Task: estimate the r²SCAN result for Zn4Hg4SeSTe6 (Cm).
Answer: energy of mixing ΔE<sub>mix</sub> (reference states: Zn<sub>2</sub>Hg<sub>2</sub>SeTe<sub>3</sub> and Zn<sub>2</sub>Hg<sub>2</sub>STe<sub>3</sub>, both in space group P3m1) -0.312 meV per atom